Calculated properties

Formula & Space group & Method & Result & measured \\
\hline
CuTa & No. 187 & hybrid DFT (HSE06) & E$_{f}$ 0.3 eV/atom & - \\
WMgO$_{4}$ & No. 88 & DFT (r2SCAN) & mass density 6.896 g/cc; nearest-neighbor distance averaged over all atoms 1.864 Å; cell parameter a 4.937 Å; unit cell dimension c 10.75 Å; ⟨d⟩ from the Mg site to its 8 NNs 2.259 Å & WMgO4 (P2/c): density 6.89 g/cm³ \\